DFT results

Ti2Mn3PtC (P4/mmm) / r2SCAN, from the Fermi surface / mean plasma frequency 4.12 eV
PdTa2Se6 (C2/m) / r2SCAN+rVV10, from the Fermi surface / mean plasma frequency 1.58 eV
Y3Ru (Pnma, #62) / r2SCAN, from the Fermi surface / mean plasma frequency 1.82 eV
Ca4IrN3 (Amm2, #38) / r2SCAN+rVV10, from the Fermi surface / mean plasma frequency 3.38 eV
MnFe3Rh4 (R-3m, #166) / r2SCAN, from the Fermi surface / mean plasma frequency 4.47 eV
WReTe2 (Cm, #8) / r2SCAN+rVV10, from the Fermi surface / mean plasma frequency 1.74 eV
La4CH2Br2 (R-3m, #166) / r2SCAN, from the Fermi surface / mean plasma frequency 2.68 eV
NaW4O8 (I4/m, #87) / r2SCAN, from the Fermi surface / mean plasma frequency 1.72 eV
Pt6HgIn5 (Imm2, #44) / r2SCAN+rVV10, from the Fermi surface / mean plasma frequency 5.13 eV
Hf5H3 (R-3m, #166) / r2SCAN, from the Fermi surface / mean plasma frequency 3.34 eV
Li3Pd4Pb (P4/mmm, #123) / PBEsol, from the Fermi surface / mean plasma frequency 5.78 eV
La3Pt2Si (Cmcm, #63) / r2SCAN, from the Fermi surface / mean plasma frequency 2.69 eV